Simulation summary

formula  space group  theory  largest atom-resolved magnetic moment [Bohr magnetons]  magnetization [T]  absolute spin polarisation at the Fermi level [%]  magnetic energy difference ΔE = E_other − E_FM (lowest-energy other order) [meV per magnetic atom]
Mn2CuBe7Al2  R-3m  DFT-PBEsol  0.74  0.14  31  7